Q: What does LDA (VWN) give for tetragonal NpFe2Si2 (I4/mmm, #139) (+3% isotropic strain within the (001) plane)?
A: The DOS near E_F (about ±0.2 eV) is 2.320 states/eV per atom, the spin polarisation near the Fermi level is 73.78 % and the highest spin magnetic moment among all atomic sites is 3.082 Bohr magnetons.

Q: What does r2SCAN give for epsilon-Ti2N (P4_2/mnm, #136)?
A: The DOS near E_F (about ±0.2 eV) is 0.458 states/eV per atom.

Task: estimate the r2SCAN result for hexagonal Zr2Sn (P6_3/mmc, #194).
Answer: E_f -0.54 eV atom⁻¹

Q: What does PBE+U give for hexagonal Cs2KV2F9 (P6_3/mmc, #194)?
A: The highest spin magnetic moment among all atomic sites is 1.890 Bohr magnetons.

Q: What does PET-MAD-S 1.6+D3(BJ) (machine-learned potential) give for rhombohedral B2AsBi (R3m, #160) (+2% strain along [11-20], no Poisson relaxation)?
A: The elastic strain energy is 4.447 meV atom⁻¹ and the uniaxial tensile stress (negative in compression) is 4.179 GPa.

Task: estimate the PBEsol+D3(BJ) result for tetragonal Be2SSe (I-42d, #122).
Answer: E_f -0.96 eV atom⁻¹

Q: What does PBEsol give for orthorhombic Cd2Hg3S2Te3 (Imm2, #44) (at p = 1.5 GPa)?
A: The DOS near E_F (about ±0.2 eV) is 0.385 states/eV per atom.

Q: What does EV93 give for TaW3 (Immm) (+3% biaxial strain in the (100) plane, other dimensions held)?
A: The calculated energy band gap is 0.00 eV.